Calculated properties

According to SCAN+rVV10, SiTe (P-3m1) (remark: doubtful) has a D(E) averaged from about 0.4 eV below to about 0.4 eV above E_F of 0.152 states/eV per atom.
According to DFT (r2SCAN), Be incorporated on the Si sublattice (BeSi) in hexagonal Ti3C2Si (P6_3/mmc) (sublattice concentration 1/8) has a D(E) averaged from about 0.4 eV below to about 0.4 eV above E_F of 0.288 states/eV per atom.